First-principles data

interstitial H near the orthorhombic Hf$_{0.5}$Zr$_{0.5}$O$_{2}$(100)/amorphous Al$_{2}$O$_{3}$ interface, within amorphous Al$_{2}$O$_{3}$, 0.1 Å off interface 1, attached to 1 O in charge state q = +1, to 2 Al in charge state q = -1 by HSE06 (remark: one site in one model; a metastable level; the H stays a proton, with its electrons on the stack's own atoms; its depth differs with its charge; this method missed its lab check; includes rebonding) -> optical (-1 → 0) transition level above the o-Hf$_{0.5}$Zr$_{0.5}$O$_{2}$ VBM 0.46 eV, E$_{rel}$ (q: -1 → 0, after the vertical transition) 2.53 eV, mass-weighted distortion ΔQ (0/-1) 8.3 amu^½ Å